First-principles data

According to r2SCAN+rVV10, CsTlTcCl6 [No. 163] has a V_zz(Cs) of 4.62 ×10²¹ V/m², an asymmetry parameter of the electric field gradient at Cs of 0.01, a magnitude of e²qQ/h at the Cs site of 0.383 MHz, a max. NQR freq. (Cs) of 0.082 MHz, a V_zz(Tl) of 8.42 ×10²¹ V/m² and an asymmetry parameter of the electric field gradient at Tl of 0.05.
According to DFT (r2SCAN), Ti4AlSnC2 [No. 187] has a V_zz(Al) of -4.60 ×10²¹ V/m², an asymmetry parameter of the electric field gradient at Al of 0.00, a magnitude of e²qQ/h at the Al site of 16.3 MHz, a max. NQR freq. (Al) of 4.89 MHz, a V_zz(Sn) of -29.6 ×10²¹ V/m² and an asymmetry parameter of the electric field gradient at Sn of 0.00.
According to r2SCAN+U, BaLuCo4O7 [No. 9] has a V_zz(Ba) of -4.50 ×10²¹ V/m², an asymmetry parameter of the electric field gradient at Ba of 0.58, a magnitude of e²qQ/h at the Ba site of 25.7 MHz, a max. NQR freq. (Ba) of 13.5 MHz, a V_zz(Lu) of -5.15 ×10²¹ V/m² and an asymmetry parameter of the electric field gradient at Lu of 0.68.
At the DFT (r2SCAN) level, Ba2Co2Ge2C [No. 2] shows a V_zz(C) of -3.72 ×10²¹ V/m² and an asymmetry parameter of the electric field gradient at C of 0.15.
At the DFT (r2SCAN) level, langasite-type Ba3Zn3(TeO6)(PO4)2 shows a V_zz(Ba) of 4.93 ×10²¹ V/m², an asymmetry parameter of the electric field gradient at Ba of 0.78, a magnitude of e²qQ/h at the Ba site of 28.1 MHz, a max. NQR freq. (Ba) of 15.4 MHz, a V_zz(Zn) of -9.27 ×10²¹ V/m² and an asymmetry parameter of the electric field gradient at Zn of 0.16.
According to DFT (r2SCAN), SrTh(BO3)2 [No. 148] has a V_zz(O) of -5.46 ×10²¹ V/m², an asymmetry parameter of the electric field gradient at O of 0.86, a magnitude of e²qQ/h at the O site of 3.38 MHz and a max. NQR freq. (O) of 0.915 MHz.
At the DFT (r2SCAN) level, Zr2S3 [No. 148] shows a V_zz(S) of -1.57 ×10²¹ V/m², an asymmetry parameter of the electric field gradient at S of 0.41, a magnitude of e²qQ/h at the S site of 2.63 MHz and a max. NQR freq. (S) of 1.35 MHz.
According to r2SCAN+rVV10, Cs2NaAlAs2 [No. 72] has a V_zz(Cs) of -4.58 ×10²¹ V/m², an asymmetry parameter of the electric field gradient at Cs of 0.35, a magnitude of e²qQ/h at the Cs site of 0.380 MHz, a max. NQR freq. (Cs) of 0.080 MHz, a V_zz(Na) of 1.24 ×10²¹ V/m² and an asymmetry parameter of the electric field gradient at Na of 0.53.
At the DFT (r2SCAN) level, Cu2ZnGeSe2S2 [No. 42] shows a V_zz(Cu) of 2.40 ×10²¹ V/m², an asymmetry parameter of the electric field gradient at Cu of 0.26, a magnitude of e²qQ/h at the Cu site of 12.8 MHz, a max. NQR freq. (Cu) of 6.45 MHz, a V_zz(Zn) of 1.84 ×10²¹ V/m² and an asymmetry parameter of the electric field gradient at Zn of 0.45.
At the DFT (r2SCAN) level, AgIn6Sn2 [No. 12] shows a V_zz(Ag) of -4.40 ×10²¹ V/m², an asymmetry parameter of the electric field gradient at Ag of 0.77, a V_zz(Sn) of -6.74 ×10²¹ V/m² and an asymmetry parameter of the electric field gradient at Sn of 0.05.
At the DFT (r2SCAN) level, ordered Sr0.5Ca0.5MgIn [No. 164] shows a V_zz(Sr) of -1.99 ×10²¹ V/m², an asymmetry parameter of the electric field gradient at Sr of 0.00, a magnitude of e²qQ/h at the Sr site of 14.7 MHz, a max. NQR freq. (Sr) of 2.44 MHz, a V_zz(Ca) of 0.30 ×10²¹ V/m² and an asymmetry parameter of the electric field gradient at Ca of 0.00.
At the r2SCAN+rVV10 level, Rb3KIn2I6 [C2/m] shows a V_zz(K) of 0.25 ×10²¹ V/m², an asymmetry parameter of the electric field gradient at K of 0.20, a magnitude of e²qQ/h at the K site of 0.369 MHz, a max. NQR freq. (K) of 0.186 MHz, a V_zz(In) of 0.44 ×10²¹ V/m² and an asymmetry parameter of the electric field gradient at In of 0.10.
At the DFT (r2SCAN) level, ScNb2B4 [No. 71] shows a V_zz(Sc) of 1.22 ×10²¹ V/m², an asymmetry parameter of the electric field gradient at Sc of 0.18, a magnitude of e²qQ/h at the Sc site of 6.47 MHz, a max. NQR freq. (Sc) of 1.38 MHz, a V_zz(Nb) of 5.35 ×10²¹ V/m² and an asymmetry parameter of the electric field gradient at Nb of 0.48.
At the DFT (r2SCAN) level, SrAu5In2 [Immm] shows a V_zz(Sr) of 5.05 ×10²¹ V/m², an asymmetry parameter of the electric field gradient at Sr of 0.27, a magnitude of e²qQ/h at the Sr site of 37.2 MHz, a max. NQR freq. (Sr) of 6.17 MHz, a V_zz(In) of 11.4 ×10²¹ V/m² and an asymmetry parameter of the electric field gradient at In of 0.78.
According to DFT (r2SCAN), Sc5ZrGa6 [Cmmm] has a V_zz(Zr) of 0.60 ×10²¹ V/m², an asymmetry parameter of the electric field gradient at Zr of 0.58, a magnitude of e²qQ/h at the Zr site of 2.55 MHz and a max. NQR freq. (Zr) of 0.723 MHz.
According to DFT (r2SCAN), Hf2Fe2Ir2ZnAl [No. 115] has a V_zz(Fe) of -7.22 ×10²¹ V/m², an asymmetry parameter of the electric field gradient at Fe of 0.07, a V_zz(Zn) of 0.63 ×10²¹ V/m², an asymmetry parameter of the electric field gradient at Zn of 0.00, a magnitude of e²qQ/h at the Zn site of 1.85 MHz and a max. NQR freq. (Zn) of 0.554 MHz.
At the r2SCAN+rVV10 level, C5H12CuN2O4 [P-1] shows a V_zz(Cu) of -6.14 ×10²¹ V/m², an asymmetry parameter of the electric field gradient at Cu of 0.35, a magnitude of e²qQ/h at the Cu site of 32.6 MHz and a max. NQR freq. (Cu) of 16.7 MHz.
At the DFT (r2SCAN) level, La2CoNi3 [No. 166] shows a V_zz(La) of -1.48 ×10²¹ V/m², an asymmetry parameter of the electric field gradient at La of 0.67, a magnitude of e²qQ/h at the La site of 7.39 MHz, a max. NQR freq. (La) of 1.51 MHz, a V_zz(Ni) of -3.63 ×10²¹ V/m² and an asymmetry parameter of the electric field gradient at Ni of 0.19.
At the DFT (r2SCAN) level, CaZrCu2 [No. 123] shows a V_zz(Ca) of -2.83 ×10²¹ V/m², an asymmetry parameter of the electric field gradient at Ca of 0.00, a magnitude of e²qQ/h at the Ca site of 2.79 MHz, a max. NQR freq. (Ca) of 0.599 MHz, a V_zz(Zr) of 6.88 ×10²¹ V/m² and an asymmetry parameter of the electric field gradient at Zr of 0.00.
At the r2SCAN+rVV10 level, PS5Cl [P1] shows a V_zz(P) of 5.62 ×10²¹ V/m², an asymmetry parameter of the electric field gradient at P of 0.95, a V_zz(Cl) of 27.9 ×10²¹ V/m², an asymmetry parameter of the electric field gradient at Cl of 0.07, a magnitude of e²qQ/h at the Cl site of 55.1 MHz and a max. NQR freq. (Cl) of 27.6 MHz.
At the r2SCAN+rVV10 level, ordered BaAgAs0.5P0.5 [No. 187] shows a V_zz(Ba) of -2.44 ×10²¹ V/m², an asymmetry parameter of the electric field gradient at Ba of 0.00, a magnitude of e²qQ/h at the Ba site of 13.9 MHz, a max. NQR freq. (Ba) of 6.95 MHz, a V_zz(As) of -9.62 ×10²¹ V/m² and an asymmetry parameter of the electric field gradient at As of 0.00.
At the r2SCAN+rVV10 level, Ra2Ca2Bi2S [No. 139] shows a V_zz(Ra) of -13.2 ×10²¹ V/m², an asymmetry parameter of the electric field gradient at Ra of 0.00, a V_zz(Ca) of -4.76 ×10²¹ V/m², an asymmetry parameter of the electric field gradient at Ca of 0.14, a magnitude of e²qQ/h at the Ca site of 4.70 MHz and a max. NQR freq. (Ca) of 1.00 MHz.
According to r2SCAN+rVV10, CsK2BiI6 [No. 146] has a V_zz(Cs) of 3.69 ×10²¹ V/m², an asymmetry parameter of the electric field gradient at Cs of 0.00, a magnitude of e²qQ/h at the Cs site of 0.306 MHz, a max. NQR freq. (Cs) of 0.066 MHz, a V_zz(Bi) of -1.20 ×10²¹ V/m² and an asymmetry parameter of the electric field gradient at Bi of 0.00.
At the r2SCAN+rVV10 level, TlCuZrTe3 [No. 11] shows a V_zz(Tl) of 7.53 ×10²¹ V/m², an asymmetry parameter of the electric field gradient at Tl of 0.14, a V_zz(Cu) of 1.85 ×10²¹ V/m², an asymmetry parameter of the electric field gradient at Cu of 0.07, a magnitude of e²qQ/h at the Cu site of 9.85 MHz and a max. NQR freq. (Cu) of 4.93 MHz.